Computed values

hexagonal NbNiSn (P63/mmc), In_Sn defect, 1 of 12 replaced | DFT-r2SCAN | D(E) averaged from about 0.4 eV below to about 0.4 eV above EF: 0.773 states/eV per atom
Ni2AuZn (P4/mmm) | DFT-PBEsol | D(E) averaged from about 0.4 eV below to about 0.4 eV above EF: 1.012 states/eV per atom | spin polarization near the Fermi level: -27.20 % | maximum local spin moment: 0.262 μB
CaZr2Pd9 (P4/mmm), neutral Zr vacancy, 24-atom cell | optPBE-vdW | D(E) averaged from about 0.4 eV below to about 0.4 eV above EF: 0.721 states/eV per atom
Zr2Al2Si2C5 (R-3m) | DFT-HSE06 | D(E) averaged from about 0.4 eV below to about 0.4 eV above EF: 0.104 states/eV per atom